Simulation summary

## Ruddlesden-Popper Sr$_3$Fe$_2$O$_7$, H$_\text{O}$ (site 1 of 3), substitution level 1/28
r2SCAN+rVV10 results
remark: doubtful: it includes the strain energy of another functional's geometry
substitution energy E$_{sub}$: 2.08 eV